Simulation summary

| Formula | Case | Functional | e²qQ/h of ²⁷Al [MHz] | Spin density integrated over the atom's Voronoi cell [electrons] |
|---|---|---|---|---|
| w-AlN | magnesium–beryllium defect pair (MgAl–BeAl), charge 0, spin 1, about C1 symmetry, nucleus: Al with 4 N at 1.87 to 1.90 Å, 1.89 Å from the atom with the most spin | DD-PBE0 on HSE06 geometries | 5.15 | -0.002 |